Computed values

AgRu₄MoNb₂ in P4/mmm, #123, substitutional copper on the silver site, site fraction 1/4 by SG4 -> density of states within about 0.4 eV of the Fermi energy 0.740 states/eV per atom